| formula | space group | method | incompressibility [GPa] |
|---|---|---|---|
| IrCo$_{2}$NiGe$_{4}$ (iridium cobalt nickel germanide) | P4/mmm, #123 | PET-OMat-S (machine-learned potential) | 140 |
| FeCo$_{2}$O$_{4}$ (iron cobalt oxide) | Fd-3m, #227 | PET-OMat-S (machine-learned potential) | 202 |